Q: What does HSE06 give for TaNi6Cu5 (space group P2/m)?
A: The density of electronic states g(E) within roughly 0.4 eV on either side of the Fermi level is 0.320 states/eV per atom.

Q: What does r2SCAN give for La4Au6CuAgAl8 (space group I-42m)?
A: The density of electronic states g(E) within roughly 0.4 eV on either side of the Fermi level is 0.486 states/eV per atom and the mixing enthalpy with respect to P-4m2 La2Au3AgAl4 and P-4m2 La2Au3CuAl4 is -3.118 meV/atom.

Task: estimate the OFR2 result for Al replacing Ni in rhombohedral Ni3C (4.17% Al-doped).
Answer: density of electronic states g(E) within roughly 0.4 eV on either side of the Fermi level 0.563 states/eV per atom

Q: What does LDA give for o-MAX TiMo2AlC2 (remark: doubtful: the average over energy may be far from the value at the Fermi level itself, and can even change the other way)?
A: The density of electronic states g(E) within roughly 0.4 eV on either side of the Fermi level is 0.446 states/eV per atom.